Computed values

Si-F cleavage by OH⁻(aq) in Si(OH)3-F (2 further explicit waters, etchant at 1 mol/L, associative path) was studied in LC-ωPBE-D3(BJ)/SMD//B3LYP-D4 (remark: this method missed its lab check), where its activation free energy at 25 °C (largest rise from the reactants or any earlier minimum) equals 51.8 kJ/mol and its log10 of the reaction rate per bond in 1/s from the Eyring equation at 25 °C with 1 M etchant equals 3.7.
Within ωB97M-V/C-PCM//B3LYP-D4, the aqueous cleavage of the In-As bond of In(OH)2(H2O)-AsH2 (a cluster model of InAs) by HF (6 further explicit waters, etchant at 1 mol/L, a path on which the metal first binds the new group) (remark: this method missed its lab check; the metal has fewer neighbors than in many solids, so may react far more easily than its film; the metal may hold too few waters; ωB97M-V's barriers on metals are below measured ones) is found to have a Δ‡G at 25 °C (greatest increase from the reactants or any preceding local minimum, counting those off the path) of 114.5 kJ/mol and a log10 of the reaction rate per bond in 1/s from the Eyring equation at 25 °C with 1 M etchant of -7.3.
Within PBE0-D3(BJ)/SMD//B3LYP-D4, SiH(GeH3)(OH)-GeH3 Si-Ge bond oxidation by peracetic acid (PAA) with HF in water, cluster model of SiGe (3 further explicit waters, etchant at 1 mol/L, its parts already together, multistep oxidation) (remark: this method missed its lab check; ωB97M-V's barriers for Ge and SiGe are far above those from measured etch rates) is found to have an activation free energy at 25 °C (largest rise from the reactants or any earlier minimum) of 69.6 kJ/mol and a per-bond log10 TST rate (rate in s⁻¹) for 1 M preassociated etchant at T = 25 °C of 0.6.
Within LC-ωPBE-D3(BJ)/SMD//B3LYP-D4, hydrolysis of the Si–O bond in the SiO2 cluster model Si(OH)2F-OSiH3 by H2O in aqueous solution (4 further explicit waters, in pure water, associative path) (remark: this method missed its lab check) is found to have an activation free energy at 25 °C (largest rise from the reactants or any earlier minimum) of 56.5 kJ/mol and a per-bond log10 TST rate (rate in s⁻¹) in water alone at T = 25 °C of 2.9.
Within PBE0-D3(BJ)/SMD//B3LYP-D4, aqueous Si–N cleavage of the Si(NHSiH3)2(NH2)-NH2 cluster model of SiN_x with water as the reactant and NH3 as the promoter (3 further explicit waters, etchant at 1 mol/L, associative path) (remark: this method missed its lab check; ωB97M-V's Si-N barriers are far below those from measured etch rates) is found to have an activation free energy at 25 °C (largest rise from the reactants or any earlier minimum) of 61.6 kJ/mol and a log10 of the reaction rate per bond in 1/s from the Eyring equation at 25 °C with 1 M etchant of 2.0.
Within LC-ωPBE-D3(BJ)/SMD//B3LYP-D4, the wet-etch step in which aqueous H2O2 breaks the Sn-O bond of the SnO cluster model Sn(OH)-OSnOH while keeping its own O-O bond (3 further explicit waters, etchant at 1 mol/L, an alternative to the lowest path found, direct path with no adduct) (remark: this method missed its lab check; the metal has fewer neighbors than in many solids, so may react far more easily than its film; the metal may hold too few waters; ωB97M-V's barriers on metals are below measured ones; forms with a further bridge, which can be much lower, were left out) is found to have an activation free energy at 25 °C (largest rise from the reactants or any earlier minimum) of 44.7 kJ/mol.
NH4⁺-assisted cleavage by F⁻ of the Ge–Si bond in a Ge(OH)3-SiH3 cluster representing SiGe in water (3 further explicit waters, etchant at 1 mol/L, its parts already together, associative path) was studied in r2SCAN-D4/SMD//B3LYP-D4 (remark: this method missed its lab check; ωB97M-V's barriers for Ge and SiGe are far above those from measured etch rates), where its activation free energy at 25 °C (largest rise from the reactants or any earlier minimum) equals 146.2 kJ/mol and its per-bond log10 TST rate (rate in s⁻¹) for 1 M preassociated etchant at T = 25 °C equals -12.8.
the aqueous-phase oxidation of SiH2(OH)-GeH3 (a cluster representing SiGe) at the Si-Ge bond by the ClO⁻ ion (3 further explicit waters, etchant at 1 mol/L, one-step oxidation) was studied in r2SCAN-D4/SMD//B3LYP-D4 (remark: this method missed its lab check; only the oxidant's O transfer was searched, and its Cl transfer may be much faster; ωB97M-V's barriers for Ge and SiGe are far above those from measured etch rates), where its activation free energy at 25 °C (largest rise from the reactants or any earlier minimum) equals 31.4 kJ/mol and its log10 of the reaction rate per bond in 1/s from the Eyring equation at 25 °C with 1 M etchant equals 7.3.